Simulation summary

Co2(OH)3Br [R-3m]; PBE; largest atomic moment 2.49 μB; magnetisation 0.00 T; lead of parallel spins over the best other order -25 meV per magnetic atom
RbAgS [Pnma, no. 62]; r²SCAN+rVV10; net magnetic moment 0.00 μB/atom